Computed values

Ti8ON7 [Fm-3m, No. 225], (111)-oriented surface, top layer a half-occupied layer of Ti, then 4 N / DFT (r2SCAN) / work function: 3.75 eV
CoNi3 [R-3m, No. 166], (10-11)-oriented surface, top layer Ni, then Co / DFT (r2SCAN) / work function: 4.70 eV
Sr2Rh3IrSb4 [P-4m2], (100) surface, ending in SrRhIrSb2 over SrRh2Sb2 / DFT (r2SCAN) / work function: 3.89 eV
WRu7 [P-6m2], (0001) surface, ending in 4 Ru over WRu3 / DFT (r2SCAN) / work function: 4.78 eV
Ta3Sn [Pm-3n, No. 223], (110)-oriented surface, top layer a half-occupied layer of Sn, then Ta / DFT (r2SCAN) / work function: 4.46 eV
Sc6AsS5 [C2/m, No. 12], (131)-oriented surface, top layer Sc6AsS5, then Sc6AsS5 / DFT (r2SCAN) / work function: 2.85 eV
La2CuSbS6 [P21/c, No. 14], (001)-oriented surface, top layer 2 S, then CuSb / DFT (r2SCAN) / work function: 5.47 eV
Y2Pd5Si2 [P4/mmm, No. 123], (100)-oriented surface, top layer Y2Pd2, then Pd3Si2 / DFT (r2SCAN) / work function: 3.66 eV
BaRhIn3 [Cmmm, No. 65], (110)-oriented surface, top layer a half-occupied layer of In, then In and Ba / DFT (r2SCAN) / work function: 3.76 eV
V3B4 [Immm, No. 71], (011)-oriented surface, top layer V, then V and B / DFT (r2SCAN) / work function: 4.01 eV
CaIr2ZnSi [P4/nmm, No. 129], (001)-oriented surface, top layer Ca, then Ir / DFT (r2SCAN) / work function: 2.95 eV
cubic Laves phase SrRh2, (110)-oriented surface, top layer SrRh, then Rh / DFT (r2SCAN) / work function: 2.88 eV
Ca2NiAl3 [P63/mmc, No. 194], (10-10)-oriented surface, top layer Ca2Al, then 2 Al / DFT (r2SCAN) / work function: 2.96 eV
LiCa2InGe2 [Pnma, No. 62], (101)-oriented surface, top layer Li, then LiGe / DFT (r2SCAN) / work function: 3.11 eV
Sr3CaFe4O12 [Amm2], (100) surface, ending in O over Fe2O3 / DFT (r2SCAN) / work function: 5.98 eV
ErMn2 [P63/mmc, No. 194], (10-11)-oriented surface, top layer a half-occupied layer of Mn, then Er / DFT (r2SCAN) / work function: 2.88 eV
CaCu4In [F-43m, No. 216], (110)-oriented surface, top layer a half-occupied layer of Cu, then CaCu2In / DFT (r2SCAN) / work function: 3.72 eV
Y3FeGa3Ge2 [P-62m, No. 189], (11-20)-oriented surface, top layer 2 Ga, then FeGe2 / DFT (r2SCAN) / work function: 4.36 eV
eta-carbide-type Zr4Pd2O, (111)-oriented surface, top layer Pd, then 3 Zr / DFT (r2SCAN) / work function: 3.70 eV
La2Pd3AuSn2 [P3m1, No. 156], (10-10)-oriented surface, top layer LaPdAu, then LaPd2 / DFT (r2SCAN) / work function: 3.37 eV
alpha-ZrSi, (100)-oriented surface, top layer Zr, then Si / DFT (r2SCAN) / work function: 2.56 eV
Cr4Al11 [P-1], (100) surface, ending in Al over 2 Al / DFT (r2SCAN) / work function: 4.35 eV
Co2Ga3 [P-3m1, No. 164], (10-10)-oriented surface, top layer Ga, then CoGa / DFT (r2SCAN) / work function: 4.34 eV
PuCo2Si2 [I4/mmm], (101) surface, ending in half a plane of Pu over Co / DFT (r2SCAN) / work function: 3.14 eV